Computed values

single Y atom on freestanding 1H-WS2 monolayer with two adjacent S column vacancies (four S atoms missing) was studied in RPBE on r2SCAN+rVV10 geometries (remark: not checked against measurements; a trap on the path costs more to leave), where its trans-sheet penetration energy barrier measured from the as-landed position equals 4.02 eV.

An In atom (bonded to 5 O; to 6 O without the defect; 2.54 Å from the defect) at an O vacancy holding one H (charge -1; as H on metal; the missing O was bonded to 2 In and 1 Ga; nearest metals Zn at 1.7 Å, In at 2.0 Å, In at 2.5 Å, Zn at 3.0 Å and Ga at 3.5 Å) in amorphous InGaZnO4 (cooled at 270 K/ps) was studied in LAK on r2SCAN geometries (remark: such values missed their lab check, which had only other elements; a learned potential made the glass; it may ionize in a larger cell; metals trap two of the electrons, and in HSE06 such forms are almost never as stable as charge +1), where its ¹¹⁵In NMR quadrupolar coupling parameter C_Q equals 205 MHz.

Within scalar-relativistic r2SCAN, a neutral O atom interacting with a neutral Ar atom in vacuum (lowest electronic state found, interaction energy divided by the bare nuclear Coulomb repulsion) (remark: not checked against measurements) is found to have a screening function at an interatomic distance of 0.35 Å of 0.162, a screening function at an interatomic distance of 0.4 Å of 0.134, a screening function at an interatomic distance of 0.45 Å of 0.113, a screening function at an interatomic distance of 0.5 Å of 0.0965, a screening function at an interatomic distance of 0.6 Å of 0.0678 and a screening function at an interatomic distance of 0.7 Å of 0.0445.

Within transition-state theory on rev-vdW-DF2//r2SCAN+rVV10, the reaction O-H* + Al(OiPr)3 → O-Al(OiPr)2* + iPrOH (first ligand exchange) on hydroxylated α-Al2O3(0001), with 15.3 bridging OH per nm² (1.37 nm² cell) (remark: r2SCAN+rVV10 missed its lab check on barriers; the products lie above the transition state) is found to have a base-10 logarithm of the rate constant (s⁻¹) at 100 °C, with the adsorbed state as the initial state of 10.4, a base-10 logarithm of the rate constant (s⁻¹) at 200 °C, with the adsorbed state as the initial state of 10.9, a base-10 logarithm of the rate constant (s⁻¹) at 300 °C, with the adsorbed state as the initial state of 11.2 and a base-10 logarithm of the rate constant (s⁻¹) at 400 °C, with the adsorbed state as the initial state of 11.5.

GaN with dual cation substitution by Mg (25%) and Ta (12.5%) in the layered-hexagonal (h-BN-type) phase, layers held planar (zero external stress, random alloy modelled by one Ga30Mg12Ta6N48 SQS) was studied in DFT (r2SCAN) (remark: not checked against measurements), where its a-axis lattice parameter equals 3.426 Å and its lattice constant c equals 4.514 Å.

Migration of the Mo_Nb–V_Nb pair in body-centered cubic niobium metal (path: the lowest for long-range travel) was studied in DFT (PBEsol) (remark: a rival form or path lies close; an unconfirmed saddle; this method missed its lab check), where its lowest principal value of the elastic dipole difference, saddle point minus orientation-averaged ground state (positive = expansive) equals -4.2 eV, its intermediate principal value of the saddle-point elastic dipole tensor relative to the orientation-averaged ground state (positive = expansive) equals 2.4 eV and its maximum eigenvalue of the elastic dipole difference P_saddle − ⟨P_gs⟩, with ⟨ ⟩ the average over orientations (positive = expansive) equals 2.4 eV.

the reaction Sc(acac)3* → Sc(acac)2* + acac* on Al/Sc-terminated Al3Sc(111) (acac: acetylacetonate) was studied in harmonic transition-state theory on r2SCAN+rVV10//rev-vdW-DF2 (remark: the same calculation in rev-vdW-DF2 missed its lab check on barriers; DFT didn't follow the whole path), where its decadic logarithm of the forward rate coefficient in s⁻¹ at 200 °C equals 5.3, its decadic logarithm of the forward rate coefficient in s⁻¹ at 300 °C equals 6.7, its decadic logarithm of the forward rate coefficient in s⁻¹ at 400 °C equals 7.6, its log10 of the backward rate constant in site⁻¹ s⁻¹ at 300 °C and unit coverages equals 7.2 and its log10 of the probability of reaction per surface impingement from the gas at 300 °C equals 0.0.

rutile-type TiO2 ((001) film at 50% of the full misfit strain on RhO2, space group P42/mnm, ideal rutile axes with a ≤ b, single domain, T = 0 K, constant strain) was studied in DFT (LDA) (remark: the same calculation in r2SCAN+rVV10 missed its lab check; undoped rutile TiO2 comes out much too soft), where its out-of-plane differential permittivity averaged over fields from −1 to +1 MV/cm equals 219, its out-of-plane polarization change ΔP_⊥ under an applied field of 1 MV/cm equals 19.27 μC/cm2 and its stored energy density U (E = 1 MV/cm, out of plane) equals 9.10 J/cm³.

the gas-phase reaction Al(Me-amd)(CH3)2 → Al(CH3)3 + CH3NCNCH3 (Me-amd: N,N'-dimethylacetamidinate) was studied in optB88-vdW//PBE0-D3(BJ) (remark: not checked against measurements), where its ΔH_rxn at 298 K equals 250.3 kJ/mol.

The reaction Bi (adatom) + As (top layer) → Bi (top layer) + As (adatom) (an adatom's exchange into the top layer) on GaAs(110) clean surface (in-plane supercell area 1.35 nm²) was studied in HSE06-D3(BJ)//r2SCAN+rVV10 (remark: not checked against measurements), where its reaction energy (negative = exothermic) equals 0.83 eV.

atomic hydrogen incorporated interstitially just below the Si-terminated (10-12) facet of TaSi2 (H: 1.0 at./nm², strongest-binding site 2.15–4.3 Å deep) was studied in BEEF-vdW on rescaled rev-vdW-DF2 geometries (remark: the same calculation in rev-vdW-DF2 missed its lab check on pure metals), where its ΔE_abs for ½ H2(g) → H(abs) (exothermic negative) equals 0.86 eV and its E_rel with respect to H_ads equals 1.08 eV.

Within RPBE + transition-state theory with r2SCAN vibrations, Pt2Al3 (#164) (0.2 at% Pt above stoichiometry) (remark: the same calculation in r2SCAN missed its lab check on diffusion in compounds; a lower path may exist) is found to have a local Arrhenius slope −k_B ∂ln D/∂(1/T) at 300 °C for net-transport, non-tracer D of Al along c of 1.68 eV, a log₁₀ of the c-axis Al diffusivity for net mass transport (not the tracer diffusivity) in cm²/s at 100 °C of -25.9, a log₁₀ of the c-axis Al diffusivity for net mass transport (not the tracer diffusivity) in cm²/s at 300 °C of -18.0 and a log₁₀ of the c-axis Al diffusivity for net mass transport (not the tracer diffusivity) in cm²/s at 400 °C of -15.8.

the gas-phase reaction La(NEtMe)3 + H2O → La(NEtMe)2(OH) + HNEtMe was studied in r2SCAN-D4//ωB97M-V (remark: not checked against measurements; the saddle lies below the separated products; the reactants first form a complex; the barrier from the reactants' complex may be much higher), where its one-step activation enthalpy at 298 K relative to the separated reactants equals -82.0 kJ/mol.

Within r2SCAN-D4//ωB97X-D3(BJ), the gas-phase dissociative electron attachment e⁻ + AsH2Et → AsHEt⁻ + H (remark: not checked against measurements) is found to have a thermochemical threshold at 0 K of 2.09 eV.

Within r2SCAN on r2SCAN+rVV10 geometries, a surface Ru atom (bonded to O and 9 Ru, and to O of the adsorbate; 1.1 Å below the adsorbate-free surface's top heavy atom; one of 2 alike) beside intact adsorbed butanal on (2×2)-O/Ru(0001) (0.25 ML, hcp hollow) (adsorbate coverage of 0.99 per nm²) is found to have a ground-state partial charge on Ru from Bader analysis of 0.41 e and a net Bader charge of the core-ionized ruthenium atom, core-hole charge included of 0.07 e.

Within HISS, an O vacancy with 2 added F near the a-SiO2/a-InGaZnO4 interface (model 2) (distance from interface 2 into the amorphous InGaZnO4: 0.5 Å) (remark: one site in one model; not checked against measurements) is found to have a total detachment energy of 2 F to free atoms at unchanged charge state 0 of 10.33 eV.

the reaction Mo(OH)Cl3* → MoOCl3* + H* on Mo(110) was studied in RPBE//rev-vdW-DF2 (remark: this method puts whole depositions too far uphill), where its ΔE of reaction with adsorbates at infinite separation equals -0.61 eV.

The Rh_Si defect in 4H-carborundum (#186) (at the 2b Wyckoff position with 4 C nearest neighbours, average distance 1.89 Å) was studied in DD-RSH-CAM, where its most positive stable charge equals 1 e and its lowest stable charge state equals -2 e.

Within HSE06 ΔSCF on r2SCAN+rVV10 geometries, a Ti atom (in Cl2Ti; bonded to 2 Cl, and to 2 O of the surface) of the adsorbed product of the step O-H* + O-TiCl3* → (O)2TiCl2* + HCl (earlier: TiCl4 binds at O-H and loses Cl as HCl) on hydroxylated (001) surface of anatase TiO2 with 4.7 terminal OH groups per nm² (adsorbate coverage of 0.78 per nm²) (remark: not checked against measurements; the real surface's full reconstruction is left out; the product may have lower forms; less sure for a transition metal in a compound) is found to have a titanium 2p3/2 core-electron binding energy shift (ΔCEBE) from Ti bonded to 4 Cl in gaseous TiCl4 of -1.69 eV.

Within ωB97M-V//ωB97X-D3(BJ), gaseous SiH2MeCl (name: chloro(methyl)silane) (remark: the ion is at best metastable) is found to have a proportion of Si 3p character in the extra electron's orbital in the optimised anion structure of 52 %, a proportion of Cl 3p character in the extra electron's orbital in the optimised anion structure of 18 %, a proportion of Si 3s character in the extra electron's orbital in the optimised anion structure of 15 %, a proportion of H 1s character in the extra electron's orbital in the optimised anion structure of 10 % and a root-mean-square (RMS) radius of the orbital occupied by the extra electron in the geometry-optimized anion of 2.0 Å.

the reaction [SiO2(OH)2]²⁻ + H4SiO4 ⇌ [SiO(H2SiO4)(OH)2]²⁻ + H2O in aqueous solution (ligand, in any protonation state: silicate) was studied in PBE0-D3(BJ)/SMD//B3LYP-D4 with no outer waters (remark: not checked against measurements, and ωB97M-V/SMD's mean absolute error on binding constants is 8.1 log units), where its log K_eq at 25 °C equals 10.6.

Within r2SCAN+rVV10, a free-standing (-111) film of 6 cation layers cut from monoclinic (P21/c) ZrO2 (bare, doped with 2 La for Zr and 1 O vacancy per 44 Å² cell, dopants in the outermost cation layer) (remark: not checked against measurements) is found to have a solution energy (hexagonal La2O3 consumed, monoclinic ZrO2 formed) of -0.482 eV per La and a doping-induced change in the vacuum level difference (dopant-side surface minus opposite surface) of -1.50 eV.

An O atom (bonded to 1 In, 1 Ga and 1 Zn at 1.86 to 2.07 Å) in amorphous In-Ga-Zn oxide (In:Ga:Zn = 1:3:2) (defect-free, quenched sample 3) was studied in LAK on r2SCAN geometries (remark: such values missed their lab check; a learned potential made the glass), where its ¹⁷O quadrupole coupling C_Q (eQV_zz/h) equals 5.58 MHz.

Within r2SCAN on r2SCAN+rVV10 geometries, an isolated slab with 8 metal-atom layers built from bulk P21/c HfO2 in the (011) orientation (NH3 uptake: 3 per 37 Å² per face) (remark: not checked against measurements) is found to have a specific surface energy (mean of both faces, relative to the crystal and free NH3 at 0 K) of 0.3 J/m2, a relative energy (references: bulk monoclinic P21/c and free NH3, 0 K) of 97.8 meV per cation and a ΔE per adsorbed NH3 with respect to the clean film (negative when adsorption is favored) of -1.098 eV.